DFT results

DFT (r2SCAN) predicts that a pair made of a Be atom occupying a B lattice site and a N vacancy in c-BN (remark: Be_B–v_N(-2) has rearranged away from the named sites; v_N can rearrange into a lower defect) has a complex binding energy for Be(B)′ + V(N)′ -> (Be(B)-V(N))′′ (energy cost of separating the pair) of 0.18 eV.

DFT (r2SCAN) gives a pair made of a P atom occupying a Si lattice site and a Si vacancy in 4H-SiC (remark: P_Si–v_Si can rearrange into a lower defect; v_Si(-4) may not be converged; v_Si can rearrange into a lower defect) a complex binding energy for P(Si)• + V(Si)′′′′ -> (P(Si)-V(Si))′′′ (energy cost of separating the pair) of 1.99 eV.

DFT (r2SCAN) gives a pair made of a F atom occupying an O lattice site and a N atom occupying an O lattice site in cubic Sc₂O₃ (Ia3̄) a complex binding energy for F(O)• + N(O)•• -> (F(O)-N(O))••• (energy cost of separating the pair) of -0.32 eV, a complex binding energy for F(O)• + N(O)• -> (F(O)-N(O))•• (energy cost of separating the pair) of -0.09 eV, a complex binding energy for F(O)• + N(O)× -> (F(O)-N(O))• (energy cost of separating the pair) of 0.10 eV, a complex binding energy for F(O)• + N(O)′ -> (F(O)-N(O))× (energy cost of separating the pair) of 0.33 eV, a complex binding energy for F(O)× + N(O)′ -> (F(O)-N(O))′ (energy cost of separating the pair) of 0.05 eV and a complex binding energy for F(O)′ + N(O)′ -> (F(O)-N(O))′′ (energy cost of separating the pair) of -0.20 eV.

hybrid DFT (HSE06) gives a pair made of a N atom occupying an O lattice site and an Al vacancy in theta-Al₂O₃ (C2/m) (remark: N_O–v_Al(+4) may not be converged; N_O–v_Al can rearrange into a lower defect; the host may rearrange around v_Al(+1)) a complex binding energy for N(O)••• + V(Al)• -> (N(O)-V(Al))•••• (energy cost of separating the pair) of 6.42 eV.

hybrid DFT (HSE06) predicts that In on Ga's site next to interstitial H in wurtzite GaN (P63mc) has a complex binding energy for EF at the VBM (energy cost of separating the pair) of 0.15 eV, a complex binding energy for EF at midgap (energy cost of separating the pair) of 0.15 eV, a complex binding energy for EF at the CBM (energy cost of separating the pair) of 0.16 eV and a complex binding energy for neutral defects (energy cost of separating the pair) of 0.15 eV.

DFT (r2SCAN) gives a pair made of a F atom occupying a S lattice site and a Se atom occupying a S lattice site in molybdenite (MoS₂) (P6₃/mmc) (remark: F_S–Se_S(-1) has its parts in two layers) a complex binding energy for F(S)′ + Se(S)× -> (F(S)-Se(S))′ (energy cost of separating the pair) of 0.04 eV.

PBE0 gives a pair made of a Ca atom occupying a Hf lattice site and a Si atom occupying a Hf lattice site in monoclinic HfO₂ a complex binding energy for Ca(Hf)′′ + Si(Hf)× -> (Ca(Hf)-Si(Hf))′′ (energy cost of separating the pair) of 0.72 eV.

DFT (r2SCAN) predicts that a pair made of an Al atom occupying a Ge lattice site and an O vacancy in α-quartz GeO₂ (P3₁21) has a complex binding energy for Al(Ge)′ + V(O)•• -> (Al(Ge)-V(O))• (energy cost of separating the pair) of 1.60 eV, a complex binding energy for Al(Ge)′ + V(O)• -> (Al(Ge)-V(O))× (energy cost of separating the pair) of 1.35 eV and a complex binding energy for Al(Ge)′ + V(O)× -> (Al(Ge)-V(O))′ (energy cost of separating the pair) of -0.41 eV.

hybrid DFT (HSE06) predicts that a pair made of As on a lattice site and As on a lattice site in diamond-cubic Ge has a complex binding energy for EF at the VBM (energy cost of separating the pair) of -0.55 eV, a complex binding energy for EF at midgap (energy cost of separating the pair) of -0.49 eV, a complex binding energy for EF at the CBM (energy cost of separating the pair) of 0.19 eV and a complex binding energy for neutral defects (energy cost of separating the pair) of 0.19 eV.

hybrid DFT (HSE06) predicts that B on Si's site next to interstitial H in α-quartz SiO2 (P3221) (remark: B_Si–H_i(-2) is lower with its parts further apart; the host may rearrange around B_Si–H_i(-2)) has a complex binding energy for EF at the CBM (energy cost of separating the pair) of -1.22 eV.

DFT (r2SCAN) predicts that Mg on Si's site next to Si on N's site in β-Si3N4 (P63/m) has a complex binding energy for Mg(Si)× + Si(N)• -> (Mg(Si)-Si(N))• (energy cost of separating the pair) of 4.83 eV, a complex binding energy for Mg(Si)′ + Si(N)• -> (Mg(Si)-Si(N))× (energy cost of separating the pair) of 2.70 eV, a complex binding energy for Mg(Si)′′ + Si(N)• -> (Mg(Si)-Si(N))′ (energy cost of separating the pair) of 0.58 eV, a complex binding energy for Mg(Si)′′ + Si(N)× -> (Mg(Si)-Si(N))′′ (energy cost of separating the pair) of 0.34 eV and a complex binding energy for Mg(Si)′′ + Si(N)′ -> (Mg(Si)-Si(N))′′′ (energy cost of separating the pair) of -1.19 eV.

DFT (r2SCAN) gives a pair made of an Al atom occupying a Zn lattice site and a Li atom occupying a Zn lattice site in cubic ZnSe a complex binding energy for Al(Zn)• + Li(Zn)′ -> (Al(Zn)-Li(Zn))× (energy cost of separating the pair) of 0.41 eV.